Calculated properties

With HSE06+D3, we obtain for C₄H₈N₃O₄P (space group P1) (external pressure of 4.5 GPa) a calculated direct gap Eg,dir of 4.433 eV.
Calculations on CS₂ (space group R3̄c) with optB86b-vdW yield a calculated direct gap Eg,dir of 2.956 eV.
With rVV10+SOC, we obtain for MgCaSTe (space group Amm2) a calculated direct gap Eg,dir of 0.981 eV.
With TASK, we obtain for RbLiCuP (space group P2₁/m) a calculated direct gap Eg,dir of 1.289 eV.